Simulation summary

[r²SCAN+rVV10] BaAu2SiSe3S (P1), absolute temperature 300 K: median speed of the phonons responsible for heat conduction along the hardest heat-flow direction = 0.79 km s⁻¹, median relaxation time of heat-carrying phonons along the lowest-κ direction = 10 ps
[r²SCAN+rVV10] VBSe3 (R-3), absolute temperature 300 K: median speed of the phonons responsible for heat conduction along the hardest heat-flow direction = 1.5 km s⁻¹, median relaxation time of heat-carrying phonons along the lowest-κ direction = 32 ps
[r²SCAN+rVV10] Ca2CuO2Br2 (I4/mmm), absolute temperature 300 K: median group velocity vg of the heat carriers in the direction of maximum thermal conductivity = 2.3 km s⁻¹, median τph (heat carriers, highest-κ direction) = 3.4 ps
[DFT (r2SCAN)] MgZnSi2O6 (C2/c), at 600 K: median group velocity vg of the heat carriers in the direction of maximum thermal conductivity = 2.9 km s⁻¹, median τph (heat carriers, highest-κ direction) = 1.8 ps
[r²SCAN+rVV10] NiPS3 (C2/m), at 300 K: median speed of the phonons responsible for heat conduction along the hardest heat-flow direction = 1.9 km s⁻¹, median relaxation time of heat-carrying phonons along the lowest-κ direction = 49 ps
[DFT (r2SCAN)] Th2N2Se (P-3m1), absolute temperature 300 K: median group velocity vg of the heat carriers in the direction of maximum thermal conductivity = 1.6 km s⁻¹, median τph (heat carriers, highest-κ direction) = 28 ps
[r²SCAN+rVV10] BaLaAgS3 (Pnma), at 300 K: median speed of the phonons responsible for heat conduction along the hardest heat-flow direction = 1.3 km s⁻¹, median relaxation time of heat-carrying phonons along the lowest-κ direction = 8.4 ps
[r²SCAN+rVV10] strontium bismuth gallium selenide (Sr2BiGaSe5) (Cmc21), absolute temperature 300 K: median speed of the phonons responsible for heat conduction along the hardest heat-flow direction = 1.3 km s⁻¹, median relaxation time of heat-carrying phonons along the lowest-κ direction = 18 ps
[r²SCAN+rVV10] YAsS4 (P-1), absolute temperature 600 K: median speed of the phonons responsible for heat conduction along the hardest heat-flow direction = 1.1 km s⁻¹, median relaxation time of heat-carrying phonons along the lowest-κ direction = 10 ps
[r²SCAN+rVV10] BiSb3Te6 (Cm), at 300 K: median group velocity vg of the heat carriers in the direction of maximum thermal conductivity = 1.1 km s⁻¹, median τph (heat carriers, highest-κ direction) = 14 ps
[DFT (r2SCAN)] ilmenite potassium metaantimonate, absolute temperature 300 K: median group velocity vg of the heat carriers in the direction of maximum thermal conductivity = 2.6 km s⁻¹, median τph (heat carriers, highest-κ direction) = 11 ps
[r²SCAN+rVV10] P2Se (P21/m), absolute temperature 300 K: median group velocity vg of the heat carriers in the direction of maximum thermal conductivity = 2.5 km s⁻¹, median τph (heat carriers, highest-κ direction) = 11 ps